{"formula": "Pt2Cu2AsPS4", "sg": "Cm", "case": "at 12 GPa", "xc": "DFT-PBEsol", "calculated band gap [eV]": 0.00}
{"formula": "ZnO (zinc(II) oxide)", "sg": "P63mc", "xc": "TASK", "calculated band gap [eV]": 2.05, "experimental value": "ZnO (wurtzite, P63mc): band gap = 3.2 eV"}
{"formula": "CaNi4GeP2", "sg": "P4/mmm", "xc": "MS-B86bl", "calculated band gap [eV]": 0.00}
{"formula": "YPd2Ge2", "sg": "I4/mmm", "case": "+1% uniaxial strain along [100]", "xc": "DFT-HSE06", "calculated band gap [eV]": 0.00}
{"formula": "HfFeNiSi2", "sg": "I-4m2", "xc": "N12-SX", "calculated band gap [eV]": 0.00}
{"formula": "BaY2O4 (barium yttrium oxide)", "sg": "Fd-3m", "case": "+0.75% biaxial strain in the (110) plane", "xc": "vdW-DF-cx", "calculated band gap [eV]": 3.37}
{"formula": "YRhZn", "sg": "Cmcm", "xc": "DFT-PBEsol", "calculated band gap [eV]": 0.00}
{"formula": "Zn2CdGe3As6", "sg": "C2", "xc": "SCAN", "calculated band gap [eV]": 0.00}
{"formula": "SrIrZn", "sg": "Imma", "xc": "DFT-HSE06", "calculated band gap [eV]": 0.00}
{"formula": "LiTlInNbTe4", "sg": "I222", "xc": "DFT-HSE06", "calculated band gap [eV]": 1.47}
{"formula": "KAsF4", "sg": "C2", "case": "-0.75% biaxial strain in the (001) plane", "xc": "DFT-HSE06", "calculated band gap [eV]": 6.32}
{"formula": "FrCs2TaO4", "sg": "I-42m", "xc": "HISS", "calculated band gap [eV]": 5.32}
{"formula": "InAl5As3P3", "sg": "P3m1", "case": "-2% biaxial strain in the (0001) plane", "xc": "DFT-r2SCAN", "calculated band gap [eV]": 0.71}
{"formula": "PdPtSn2S8", "sg": "P-1", "case": "+2.4% biaxial strain in the (100) plane", "xc": "TASK", "calculated band gap [eV]": 0.69}
{"formula": "B1 barium monoxide", "case": "-0.5% biaxial strain in the (001) plane", "xc": "DFT-r2SCAN", "calculated band gap [eV]": 2.32, "experimental value": "unstrained BaO (rocksalt, Fm-3m): band gap = 4.0 eV"}
{"formula": "Mo2Co3Cu", "sg": "R-3m", "xc": "DFT-PBEsol", "calculated band gap [eV]": 0.00}
{"formula": "ZnGeP2 (ZGP)", "sg": "I-42d", "case": "on the lattice of ZnGeAs2", "xc": "DFT-HSE06", "calculated band gap [eV]": 1.39, "experimental value": "unstrained ZnGeP2 (chalcopyrite, I-42d): band gap = 2.2 eV (298 K)"}
{"formula": "Sn6SiS6O2", "sg": "Imm2", "xc": "DFT-HSE06", "calculated band gap [eV]": 1.45}
{"formula": "FePdPt2", "sg": "P4/mmm", "case": "+1.5% uniaxial strain along [110]", "xc": "LAK", "calculated band gap [eV]": 0.00}
{"formula": "Hf2RuN", "sg": "Immm", "xc": "DFT-HSE06", "calculated band gap [eV]": 0.00}
{"formula": "KBiTi2O6", "sg": "Pmm2", "xc": "RS-DDH", "calculated band gap [eV]": 4.84, "experimental value": "K0.5Bi0.5TiO3 (alloy, P4mm): optical gap = 3.01 eV (ceramic, direct, UV-visible)"}
{"formula": "Ag3As11", "sg": "Cm", "case": "-1% biaxial strain in the (001) plane", "xc": "DFT-HSE06", "calculated band gap [eV]": 0.84}
{"formula": "In4BP4Sb", "sg": "R3m", "case": "at 3 GPa", "xc": "DFT-r2SCAN", "calculated band gap [eV]": 0.00}
{"formula": "Rb2ZrF4Cl2", "sg": "C2/m", "case": "on the lattice of Rb2TiF4Cl2", "xc": "DFT-HSE06", "calculated band gap [eV]": 6.76}
{"formula": "tetragonal zirconium dioxide", "case": "+4.5% shear strain between [100] and [001]", "xc": "PBEsol0", "calculated band gap [eV]": 6.41, "experimental value": "unstrained ZrO2 (tetragonal, P42/nmc): band gap = 5.8 eV"}
{"formula": "Cs2NaAlBr5F", "sg": "I4mm", "xc": "DFT (LDA)", "calculated band gap [eV]": 2.73}
{"formula": "Y4Se3O4", "sg": "Amm2", "case": "on the lattice of La4Se3O4", "xc": "DFT-HSE06", "remark": "doubtful: the k-mesh, or the interpolation on it, may be too coarse", "calculated band gap [eV]": 1.12}
{"formula": "ScAgSe2", "sg": "P3m1", "xc": "B3PW91", "calculated band gap [eV]": 2.42}
{"formula": "chalcopyrite LiInTe2", "sg": "I-42d", "case": "+2.4% biaxial strain in the (110) plane, other dimensions held", "xc": "r2SCAN+D3(BJ)", "calculated band gap [eV]": 1.84, "experimental value": "unstrained LiInTe2 (tetragonal, I-42d): band gap = 1.5 eV (direct)"}
{"formula": "Mn2CoGe", "sg": "F-43m", "case": "-0.75% uniaxial strain along [001]", "xc": "PBEsol+DMFT", "calculated band gap [eV]": 0.00}
{"formula": "PtZn3", "sg": "P-6m2", "xc": "DFT (LDA)", "calculated band gap [eV]": 0.00}
{"formula": "B3As2Sb", "sg": "P3m1", "case": "-1.5% biaxial strain in the (10-10) plane", "xc": "B3PW91", "calculated band gap [eV]": 1.69}